Calculations on a surface Al atom (bonded to 5 O, and to O of the adsorbate; 1.7 Å below the adsorbate-free surface's top heavy atom) beside intact adsorbed MeOH on α-Al2O3 with a hydroxylated (1-102) facet carrying terminal OH at 4.1 nm⁻² and bridged OH at 4.1 nm⁻² (surface coverage 0.82 nm⁻²) with HSE06 ΔSCF on r2SCAN+rVV10 geometries yield an Al 2p3/2 relative binding energy (substrate line set to zero) of 0.26 eV.

Calculations on a surface Al atom (bonded to 3 N, and to N of the adsorbate; level with the adsorbate-free surface's top heavy atom; one of 2 alike) beside the adsorbed product of the step N2H4 → NHNH2* + H* (N2H4 dissociates at a bond to H) on clean AlN(10-10) surface (surface coverage 1.08 nm⁻²) with r2SCAN ΔSCF on r2SCAN+rVV10 geometries (remark: its lab check passed, but had no case like this; the product may have lower forms) yield an Al 2p3/2 relative binding energy (substrate line set to zero) of 0.28 eV, an initial-state component of the Al 2p3/2 binding energy shift with respect to the substrate line of 0.08 eV and a relaxation contribution to the Al 2p3/2 chemical shift with respect to the substrate peak of 0.20 eV.